DFT results

When Ag2SnTe2Se in Cmc21 is calculated with r²SCANh, the formation energy is -0.23 eV per atom.
When Eu2H3I in P-3m1 is calculated with r²SCAN+rVV10, the formation energy is -1.03 eV per atom.
We ran r²SCAN+rVV10 on monoclinic MgNa2SiO4 in No. 7 and found that its formation energy is -2.71 eV per atom.
We ran PBEsol on trigonal Sc2NH in No. 156 and found that its formation energy is -1.29 eV per atom.
When hexagonal CrSi2 is calculated with r²SCAN+rVV10, the formation energy is -0.27 eV per atom. Experimentally, it has a formation enthalpy of -80 kJ/mol (298 K).
When BaPdBi in Pnma is calculated with PBEsol, the formation energy is -0.75 eV per atom.
When cubic CoAsS in No. 198 is calculated with r²SCAN, the formation energy is -0.47 eV per atom.
We ran r²SCANh on orthorhombic Rb2SiSb2 in No. 72 and found that its formation energy is -0.43 eV per atom.
We ran r²SCAN+U on monoclinic Zr8Al3GaFe4Ca12Si4O48 in No. 5 and found that its formation energy is -3.31 eV per atom.
When rhombohedral Ni7SrC32O32 in No. 146 (spin-unpolarized) is calculated with r²SCAN+rVV10, the formation energy is -0.62 eV per atom.
When tetragonal Al8Fe4Dy in No. 139 is calculated with r²SCAN, the formation energy is -0.38 eV per atom.
We ran B3LYP on tetragonal W8LuBa7O32 in No. 82 and found that its formation energy is -2.87 eV per atom.
When monoclinic Ag2GeTeS2 in No. 9 is calculated with r²SCAN, the formation energy is -0.23 eV per atom.
When tetragonal ordered Cd0.75Zn0.25S in No. 121 is calculated with HSE06, the formation energy is -0.82 eV per atom.
When Y2Al3Si4 in Cmce is calculated with r²SCAN, the formation energy is -0.38 eV per atom.
When Mn2O3 in Pbca is calculated with r²SCAN+U, the formation energy is -2.02 eV per atom. Experiment gives it a formation enthalpy of -958 kJ/mol (orthorhombic).
When trigonal NiTa2S4 in No. 164 is calculated with r²SCAN+rVV10, the formation energy is -1.05 eV per atom.
When N-phase NbNaO3 is calculated with r²SCAN, the formation energy is -2.74 eV per atom. In experiments on NbNaO3 (orthorhombic, Pbcm), the formation enthalpy is -1287 kJ/mol (298 K).
When tetragonal VTi2O6 in No. 136 is calculated with HSE06, the formation energy is -2.97 eV per atom.
We ran r²SCAN+rVV10 on antiperovskite SnY3C and found that its formation energy is -0.81 eV per atom.
We ran r²SCAN on triclinic CrGa20Sc11O48 in No. 1 and found that its formation energy is -2.64 eV per atom.
When SrLaTa2O3N3 in P1 is calculated with r²SCAN+rVV10, the formation energy is -2.49 eV per atom.
We ran r²SCAN+rVV10 on monoclinic ZnHg2Te3 in No. 9 and found that its formation energy is -0.28 eV per atom.
We ran r²SCAN on triclinic Cu13Si2 in No. 2 and found that its formation energy is -0.03 eV per atom.